First-principles data

| compound | space group | functional | net spin moment [Bohr magnetons per atom] |
|---|---|---|---|
| Sc2Hf3Ir3Cu2Sn2Sb3 | R3m | r2SCAN | 0.0 |
| K8Bi3Pa5O24 | P4/m | r2SCAN | 0.0 |